Calculated properties

| compound | case | method | remark | ¹⁷O quadrupole coupling C_Q (eQV_zz/h) [MHz] | quadrupolar asymmetry parameter ηQ |
|---|---|---|---|---|---|
| non-crystalline InGaZnO4 | O atom (bonded to 1 In and 3 Zn; 3.88 Å from the defect) at an O vacancy (charge +2; the missing O was bonded to 1 In, 1 Ga and 1 Zn; nearest metals In at 2.2 Å, Ga at 2.4 Å, Zn at 2.7 Å, Zn at 2.8 Å and In at 3.2 Å) | DFT (r2SCAN) | such values missed their lab check; a learned potential made the glass | -1.27 | 0.65 |